Simulation summary

| Crystal | Case | Method | Remark | ¹⁷O quadrupolar coupling constant C_Q [MHz] |
|---|---|---|---|---|
| low-density a-InGaZnO4 model with ρ = 5.24 g·cm⁻³ | O atom (bonded to 3 In; 3.34 Å from the defect) at interstitial H (charge -1; as H on metal; nearest metals Ga at 1.6 Å, Zn at 1.7 Å, In at 3.3 Å, Ga at 3.4 Å and In at 3.4 Å) | LAK on r²SCAN geometries | such values missed their lab check; a learned potential made the glass; usually not the lowest form at this charge | 4.43 |